Task: estimate the transition-state theory on r2SCAN+rVV10 result for the reaction OMe* + SiMe3(NMe2) → NMe2* + SiMe3(OMe) (SiMe3(NMe2) = (dimethylamino)trimethylsilane) on α-cristobalite SiO2(101) with a surface OCH3 density of 4.9 nm⁻² (at a gas pressure of 10 Pa, in a 1.63 nm² simulation cell) (remark: this method missed its lab check on sticking probabilities; a lower, reacted state exists).
Answer: Arrhenius Ea of the reaction from the adsorbed state at 250 °C 1.76 eV, log10 of the prefactor of the reaction from the adsorbed state in s⁻¹ at 250 °C 8.8, log k (base 10, k in s⁻¹) for the surface reaction from the adsorbed state at 250 °C -8.2, common logarithm of the rate coefficient for the reverse process (per second) at 250 °C -8.1 and log10 of the reactive sticking coefficient at 250 °C -22.2

Task: estimate the RPBE-D3//r2SCAN+rVV10 result for SiH2Cl2 adsorbed on a bare In0.5Ga0.5As(110) slab (non-dissociative adsorption, θ = 0.69 nm⁻²) (remark: the same calculation in r2SCAN+rVV10 missed its lab check; the alloy is an ordered stand-in; at best metastable, as a reacted form is lower in r2SCAN+rVV10).
Answer: E_ads (negative for stable adsorption) -0.45 eV

Task: estimate the r2SCAN result for an O atom (bonded to 2 In and 1 Zn; 3.54 Å from the defect) at interstitial H (charge -1; as a hydroxyl; nearest metals Ga at 2.4 Å, Zn at 2.8 Å, In at 2.9 Å, Ga at 3.0 Å and Ga at 3.2 Å) in amorphous InGaZnO4 with a low mass density of 5.24 g cm⁻³ (remark: not checked against measurements; a learned potential made the glass; it may ionize in a larger cell; metals trap two of the electrons, and in HSE06 such forms are almost never as stable as charge +1; includes a lasting rearrangement of the glass; without the cell's charged background, about 0.2 eV higher per unit of positive charge; with the core hole its sign may differ).
Answer: initial-state O 1s core-level binding energy shift relative to the O average in the defect-free film -0.59 eV and ΔEB(O 1s, initial state) with respect to the same site in the defect-free cell -0.60 eV

Q: What does scalar-relativistic CCSD(T) give for an isolated pair of neutral Mg and Cd atoms (lowest electronic state found, head-on collision, by centre-of-mass energy) (remark: not checked against measurements)?
A: The r_min(E = 1000 eV) is 0.518 angstrom and the r_min(E = 3000 eV) is 0.3471 angstrom.

Q: What does PBEsol + Boltzmann transport with a constant mean free path give for tetragonal LuZnSn2 (P4/nmm, No. 129) (after r2SCAN structural relaxation) (remark: not checked against measurements)?
A: The orbital MR (B ⊥ I, Bλ = 100 T nm, three-axis average) is 3.2 %, the orbital MR (B ⊥ I, Bλ = 1000 T nm, three-axis average) is 74 %, the three-axis-averaged longitudinal orbital magnetoresistance at Bλ = 100 T·nm is 1.9 % and the three-axis-averaged longitudinal orbital magnetoresistance at Bλ = 1000 T·nm is 37 %.

Q: What does HSE06 on r2SCAN geometries give for an O atom (of a hydroxyl; neighbours Ga at 1.98 Å (which has 5 O), Ga at 2.24 Å (5 O), In at 2.27 Å (6 O); H at 0.973 Å; 0.97 Å from the defect) at interstitial H (charge -1; as a hydroxyl; nearest metals Ga at 2.5 Å, In at 2.5 Å, Ga at 2.5 Å, Ga at 2.8 Å and In at 2.9 Å) in amorphous In-Ga oxide (In:Ga = 1:5) (remark: such values missed their lab check; a learned potential made the glass; metals trap two of the electrons, and in HSE06 such forms are almost never as stable as charge +1)?
A: The ¹⁷O NMR quadrupolar coupling parameter C_Q is -6.44 MHz and the EFG asymmetry parameter η is 0.23.

Q: What does rev-vdW-DF2 give for the tungsten (110) surface with adsorbed C6H6 (periodic surface cell of 1.14 square nanometres)?
A: The surface work function at 3.5 adsorbates/nm² is 3.44 eV and the mean Bader charge per adsorbate at 3.5 per nm² is -1.14 e.

Q: What does binary-encounter-Bethe (BEB) theory on Hartree-Fock orbitals with an ωB97M-V threshold give for gaseous Mo(acac)2 (name: bis(acetylacetonato)molybdenum) (remark: not checked against measurements; Hartree-Fock's electronic state may differ from DFT's)?
A: The peak electron-impact TICS is 32.8 Å² and the peak position of the electron-impact ionization cross section is 82 eV.

Task: estimate the CCSD(T)//ωB97X-D3(BJ) result for the gas-phase ligand exchange HfF4 + AlH(CH3)2 → HfHF3 + Al(CH3)2F (remark: not checked against measurements).
Answer: ΔH of reaction at 298 K 17.7 kJ mol⁻¹

Q: What does HSE06 ΔSCF on r2SCAN+rVV10 geometries give for a Cl atom (bonded to Hf) of intact adsorbed HfCl4 on NH2/NH-terminated β-Si3N4(0001) with 6.0 NH2 nm⁻² and 6.0 NH nm⁻² (surface concentration Γ = 0.67 nm⁻²) (remark: its lab check passed, but had no case like this)?
A: The Cl 2p3/2 BE (vs. E_vac of the adsorbate-free surface, one-point calibration to experiment) is 202.95 eV.

Task: estimate the RPBE//rev-vdW-DF2 result for the surface step MoO(acac)* → MoO* + acac* on the Mo(111) surface (acac: acetylacetonate) (remark: only an estimate, as no saddle converged).
Answer: energy barrier for the surface reaction from the adsorbed initial state 0.75 eV

Task: estimate the HSE06 on r2SCAN+rVV10 geometries result for a freestanding (100)-oriented nonpolar Pbcn HfO2 thin film with a thickness of 6 cation layers (indexed with a = 4.9 Å, b = 5.7 Å, c = 5.2 Å, coverage of 2 H2O per 30 Å² on each surface) (remark: not checked against measurements; sensitive to the arrangement of H; the k-mesh can miss a band edge).
Answer: IP (average of both sides) 8.35 eV, χ (mean of both faces) 1.69 eV and calculated Eg (counting any surface states) 6.66 eV

Task: estimate the B2GP-PLYP-D3(BJ)//ωB97X-D3(BJ) result for the gas-phase dissociation InMe(NH2)2 → InMe(NH2) + NH2 (remark: not checked against measurements).
Answer: energy required to break the bond at T = 0 K 3.11 eV

Task: estimate the r2SCAN result for an O atom (bonded to 1 Ga and 3 Zn; 2.80 Å from the defect) at interstitial H (charge -1; as H on metal; nearest metals Zn at 1.7 Å, In at 2.0 Å, Ga at 2.9 Å, Zn at 2.9 Å and Zn at 3.2 Å) in amorphous In-Ga-Zn oxide (In:Ga:Zn = 3:1:2) (remark: not checked against measurements; a learned potential made the glass; usually not the lowest form at this charge; without the cell's charged background, about 0.2 eV higher per unit of positive charge; with the core hole its sign may differ).
Answer: initial-state O 1s core-level binding energy shift relative to the O average in the defect-free film 0.48 eV and ΔEB(O 1s, initial state) with respect to the same site in the defect-free cell -0.23 eV

Q: What does rev-vdW-DF2 give for adsorbed SiH on Si-terminated TaSi2(10-12) (remark: this method missed its lab check)?
A: The E_f (vs. SiH4(g), H2(g)) is -0.72 eV.

Q: What does HSE06 on r2SCAN geometries give for an O atom (bonded to 4 Zn at 1.89 to 2.02 Å) in amorphous In-Zn oxide (In:Zn = 1:3) (defect-free, quenched sample 3) (remark: such values missed their lab check; a learned potential made the glass)?
A: The ¹⁷O NMR quadrupolar coupling parameter C_Q is 2.01 MHz.

Task: estimate the r2SCAN+rVV10 result for atomic H adsorbed on Si(100)-(2×1), with one OH and one H on each dimer, and every OH on the same side of the row (at an adsorbate coverage of 0.85 per square nanometre) (remark: a bond of the surface opens).
Answer: adsorption-induced vacuum level shift -0.05 eV and absolute Hirshfeld spin moment of the adsorbate 0.03 μ_B

Q: What does r2SCAN+rVV10 give for a shorted capacitor of wurtzite AlN (0001) between RuO2-ended SrRuO3(001) electrodes (8 cation planes thick, cubic perovskite SrRuO3 strained to fit the film, single domain, at the interface that the polarization points away from) (remark: not checked against measurements; an electrode reconstructed; an interface reacted)?
A: The number of contacts per unit area between film N and electrode Ru atoms is 13.3 per nm², the shortest N(film)–Ru(electrode) distance is 1.73 angstrom, the ⟨d⟩ of N(film)–Ru(electrode) contacts is 1.99 angstrom, the number of contacts per unit area between film Al and electrode O atoms is 13.3 per nm², the shortest Al(film)–O(electrode) distance is 1.77 angstrom and the ⟨d⟩ of Al(film)–O(electrode) contacts is 1.81 angstrom.

Task: estimate the r2SCAN result for interstitial O at the coincidence interface of Al-terminated θ-CuAl2(001) with Ti(0001) (1 solute per 1.08 nm², 3:15 surface unit cell match, twist angle 15°, Ti strain 0.1% and -3.6%) (remark: this method missed its lab check; an idealized interface, with no sites tried inside the Ti; the partner has distorted; the host has moments that may be an artifact; the interface was relaxed in a higher electronic state; the fracture surfaces are metastable; the conductor would break within itself first).
Answer: free-surface minus interface segregation energy per solute atom (Rice-Wang, negative = embrittling), with the solute on the CuAl2 fracture surface 0.29 eV and solute-induced change in the work of separation per unit area, with the solute left on the CuAl2 fracture surface 0.04 J m-2

Task: estimate the PBEsol result for anatase TiO2 co-doped with 1 Bi and 1 Ta on Ti sites per 8 formula units (lowest-energy config. found, stress σ = 0, s.g. P1, ideal anatase axes a ≤ b) (remark: not checked against measurements).
Answer: unit cell parameter a 3.783 angstrom, b-axis lattice constant 3.843 angstrom, lattice parameter c 10.308 angstrom, unit-cell volume per formula unit (V/Z) 37.47 Å³ and largest deviation of α, β or γ from 90° 0.3 °

Q: What does r2SCAN + Kubo-Greenwood on PBEsol geometries give for H atoms randomly occupying interstitial sites in cubic Al3Sc (Pm-3m, No. 221) (defect-to-lattice-site ratio 12.0:100, initialized at the site selected by a machine-learned force field, phonons excluded, orientational average) (remark: not checked against measurements; the interstitials may not be on their most stable site; another site could change it twofold or more)?
A: The residual resistivity ρ0 is 38.9 μΩ-cm and the residual electrical resistivity normalized by defect concentration is 3.2 μΩ cm per % of sites.

Q: What does B3LYP-D4/C-PCM with 12 explicit outer waters give for NH3OH⁺ in water (singlet, protonated at O on N and amine N; ligand, in any protonation state: hydroxylamine)?
A: The average number of hydrogen bonds donated to outer-sphere water molecules is 4 and the average number of solute–outer water hydrogen bonds with the solute as acceptor is 1.3.

Q: What does r2SCAN+rVV10 give for wurtzite ZnO(0001) hydroxylated with 5.6 bridging OH per nm², after substitution of 3.7 OH per nm² by Cl (in-plane supercell area: 1.08 nm2) (remark: the polar slab has an unscreened field)?
A: The vacuum level offset between the modified and unmodified surfaces (modified minus unmodified), referenced to the bulk-like region of the slab is 2.34 eV.

Task: estimate the rev-vdW-DF2 result for one Mo atom on suspended single-layer 1H-TaS2 containing one Ta vacancy (remark: not checked against measurements; the atom falls into the opening, which then holds it; a hop in from further out wasn't calculated; leaving the opening costs more).
Answer: permeation barrier across the sheet, referenced to the landing site 0.00 eV